Computed values

PET-OMat-S (machine-learned potential) run on rhombohedral InN7Sc6 (R-3) (remark: without LO-TO splitting) finished: highest zone-center phonon frequency = 568 cm-1
r²SCAN run on VPd2Au (P4/mmm), -1.5% uniaxial strain along [100] (remark: without LO-TO splitting) finished: highest zone-center phonon frequency = 280 cm-1
PET-MAD-S 1.6 (machine-learned potential) run on trigonal CdHgS8Zn6 (P3m1) (remark: without LO-TO splitting) finished: highest zone-center phonon frequency = 351 cm-1
r²SCAN run on orthorhombic AlHf2Rh6Sc3 (Immm), -3.6% biaxial strain in the (010) plane, other dimensions held (remark: without LO-TO splitting) finished: highest zone-center phonon frequency = 316 cm-1
r²SCAN run on CaIn2O4 (Fd-3m), -2.4% biaxial strain in the (001) plane (remark: without LO-TO splitting) finished: highest zone-center phonon frequency = 607 cm-1
r²SCAN run on LuInOSe2 (P4/nmm) (remark: without LO-TO splitting) finished: highest zone-center phonon frequency = 515 cm-1
r²SCAN run on rhombohedral As2In5N3 (R-3m) (remark: without LO-TO splitting) finished: highest zone-center phonon frequency = 427 cm-1
r²SCAN run on monoclinic AlNaS2 (C2), on the lattice of NaAlSe2 (remark: without LO-TO splitting) finished: highest zone-center phonon frequency = 498 cm-1
rVV10 run on hexagonal MoSe2Te2W (P-6m2) (remark: without LO-TO splitting) finished: highest zone-center phonon frequency = 277 cm-1
r²SCAN run on tetragonal BaCa3Se4 (P4/mmm), at 4 GPa (remark: without LO-TO splitting) finished: highest zone-center phonon frequency = 254 cm-1
GGA-PBEsol run on InGa2Al2As5 (Imm2) (remark: without LO-TO splitting) finished: highest zone-center phonon frequency = 354 cm-1
HSE run on orthorhombic MgNZr3 (Pmmm) (remark: without LO-TO splitting) finished: highest zone-center phonon frequency = 588 cm-1